Computed values

KBaSb (P63/mmc) | LMBJ | average electron effective mass 0.39 m_0
Cd2MgSe2Te (Imm2, #44) | DFT (r2SCAN) | average electron effective mass 0.14 m_0
CaMgGeSiN4 (I-4, #82), SL with (m, n) = (1, 1) | hybrid DFT (HSE06) | average electron effective mass 0.30 m_0
MgCdZnHgSe4 (Pm, #6), SL with (m, n) = (2, 2) | DFT (r2SCAN) | average electron effective mass 0.11 m_0